formula & case & theory & energy relative to the unstrained cell [meV/atom] & uniaxial stress, positive in tension [GPa] \\
\hline
face-centered cubic palladium & +3.6% strain applied along the [110] axis & EAM (force field) & 4.966 & 2.688 \\